* TaW3S6Te2 (space group P3m1), Sb substituting for Te (next to 3 W), 12.5% Sb: rev-vdW-DF2 (remark: doubtful) DOS within ~0.4 eV of EF 0.337 states/eV per atom
* Ba2ZrTaO6 (space group Fm-3m, no. 225), neutral point defect V_Ba, simulation box of 40 atoms: GGA-PBEsol (remark: doubtful) DOS within ~0.4 eV of EF 0.145 states/eV per atom